Calculated properties

We ran transition-state theory on HSE06-D3(BJ)//r2SCAN+rVV10 with a CCSD(T) cluster correction on the etch step (*O)SiF3 + CHF3(g) → *OCHF2 + SiF4(g) (CHF3 breaking the last Si-O back bond; once the site has reacted with 2 HF) on amorphous SiO2 with 4.1 OH per nm² (at the Si that starts bonded to F at 1.56, F at 1.57, F at 1.57 and O at 1.60 Å, whose 1.60 Å bond breaks, 1.45 nm² cell) (remark: r2SCAN+rVV10 missed its lab check on barriers; one patch of a glass that a learned potential made; one site of one small amorphous model; the saddle may be that of another motion; the surface is metastable, as it has a lower form) and found that its log10 of the rate of crossing the barrier in s⁻¹ (from the gas at 1 Torr, per free site, 25 °C) is -33.1, its log10 of the rate of crossing the barrier in s⁻¹ (from the gas at 1 Torr, per free site, 250 °C) is -18.1, its log10 of the rate of crossing the barrier in s⁻¹ (from the gas at 1 Torr, per free site, 600 °C) is -10.0, its log10 of the rate constant of crossing the barrier in s⁻¹ (from the adsorbed state, 25 °C) is -25.5 and its log10 of the rate constant of crossing the barrier in s⁻¹ (from the adsorbed state, 250 °C) is -9.3.